DFT results

tetragonal ThRh₂B₂C (I4/mmm) by DFT (LDA) → 1/α at 30.4 nm (TDDFT) 19.2 nm, 1/α at 58.4 nm (TDDFT) 6.2 nm, TDDFT reflectance at 30.4 nm 1.85 %, TDDFT reflectance at 58.4 nm 16.6 %
Heusler Ru₂NbAl by DFT-r2SCAN → 1/α at 30.4 nm (TDDFT) 12.9 nm, 1/α at 58.4 nm (TDDFT) 7.0 nm, TDDFT reflectance at 30.4 nm 1.94 %, TDDFT reflectance at 58.4 nm 23.4 %
tetragonal LiHS (P4/nmm) by DFT (LDA) → 1/α at 30.4 nm (TDDFT) 531.3 nm, 1/α at 58.4 nm (TDDFT) 29.1 nm, TDDFT reflectance at 30.4 nm 0.09 %, TDDFT reflectance at 58.4 nm 3.1 %, ratio of the absorption depth at 30.4 nm to that at 58.4 nm 18.3
rhombohedral BaSeCl₆ (R3̄m) by DFT (LDA) → 1/α at 30.4 nm (TDDFT) 152.7 nm, 1/α at 58.4 nm (TDDFT) 8.0 nm, TDDFT reflectance at 30.4 nm 0.47 %, TDDFT reflectance at 58.4 nm 14.6 %, ratio of the absorption depth at 30.4 nm to that at 58.4 nm 19.0
trigonal Li₂UCl₆ (P3̄1m) by DFT (LDA) → 1/α at 30.4 nm (TDDFT) 77.6 nm, 1/α at 58.4 nm (TDDFT) 11.3 nm, TDDFT reflectance at 30.4 nm 0.40 %, TDDFT reflectance at 58.4 nm 7.6 %, ratio of the absorption depth at 30.4 nm to that at 58.4 nm 6.8
monoclinic LaP₅ (P2₁/m) by DFT (LDA) → 1/α at 30.4 nm (TDDFT) 92.9 nm, 1/α at 58.4 nm (TDDFT) 17.5 nm, TDDFT reflectance at 30.4 nm 0.44 %, TDDFT reflectance at 58.4 nm 6.8 %, ratio of the absorption depth at 30.4 nm to that at 58.4 nm 5.3
hexagonal AlB₂ (P6/mmm) by DFT (LDA) → 1/α at 30.4 nm (TDDFT) 93.6 nm, 1/α at 58.4 nm (TDDFT) 11.1 nm, TDDFT reflectance at 30.4 nm 0.72 %, TDDFT reflectance at 58.4 nm 34.9 %
monoclinic Be₂PH₂Cl₃ (C2) by DFT (LDA) → 1/α at 30.4 nm (TDDFT) 283.9 nm, 1/α at 58.4 nm (TDDFT) 14.7 nm, TDDFT reflectance at 30.4 nm 0.26 %, TDDFT reflectance at 58.4 nm 8.2 %, ratio of the absorption depth at 30.4 nm to that at 58.4 nm 19.4
rhombohedral RuCu₄Al₇ (R3̄m) by DFT-r2SCAN → 1/α at 30.4 nm (TDDFT) 37.0 nm, 1/α at 58.4 nm (TDDFT) 18.7 nm, TDDFT reflectance at 30.4 nm 0.31 %, TDDFT reflectance at 58.4 nm 6.2 %
tetragonal RhPt (P4/mmm) by DFT-r2SCAN → 1/α at 30.4 nm (TDDFT) 10.4 nm, 1/α at 58.4 nm (TDDFT) 3.7 nm, TDDFT reflectance at 30.4 nm 2.67 %, TDDFT reflectance at 58.4 nm 26.9 %
hexagonal Mo₂Os₇C (P6̄m2) by DFT-r2SCAN → 1/α at 30.4 nm (TDDFT) 15.1 nm, 1/α at 58.4 nm (TDDFT) 3.8 nm, TDDFT reflectance at 30.4 nm 1.39 %, TDDFT reflectance at 58.4 nm 41.6 %
CsPCl6 (R-3) by DFT (LDA) → 1/α at 30.4 nm (TDDFT) 197.4 nm, 1/α at 58.4 nm (TDDFT) 10.0 nm, TDDFT reflectance at 30.4 nm 0.43 %, TDDFT reflectance at 58.4 nm 11.6 %, ratio of the absorption depth at 30.4 nm to that at 58.4 nm 19.8
beta-MoB₂ (R3̄m) by DFT (LDA) → 1/α at 30.4 nm (TDDFT) 11.0 nm, 1/α at 58.4 nm (TDDFT) 6.5 nm, TDDFT reflectance at 30.4 nm 1.91 %, TDDFT reflectance at 58.4 nm 40.1 %
Cs2CrCl6 (Fm-3m) by DFT (LDA) → 1/α at 30.4 nm (TDDFT) 151.2 nm, 1/α at 58.4 nm (TDDFT) 9.3 nm, TDDFT reflectance at 30.4 nm 0.39 %, TDDFT reflectance at 58.4 nm 12.9 %, ratio of the absorption depth at 30.4 nm to that at 58.4 nm 16.2
rhombohedral RhIr (R3̄m) by DFT-r2SCAN → 1/α at 30.4 nm (TDDFT) 13.2 nm, 1/α at 58.4 nm (TDDFT) 3.6 nm, TDDFT reflectance at 30.4 nm 2.38 %, TDDFT reflectance at 58.4 nm 29.4 %
orthorhombic NbMoB₂ (Amm2) by DFT (LDA) → 1/α at 30.4 nm (TDDFT) 7.8 nm, 1/α at 58.4 nm (TDDFT) 6.7 nm, TDDFT reflectance at 30.4 nm 2.91 %, TDDFT reflectance at 58.4 nm 36.0 %